1. wurtzite GaN, rhodium incorporated on the gallium sublattice, charge +1, spin 1/2, about C1 symmetry: DD-PBE0 on HSE06 geometries total net spin on gallium atoms 0.04 electrons, total net spin on nitrogen atoms 0.40 electrons, total net spin on rhodium atoms 0.56 electrons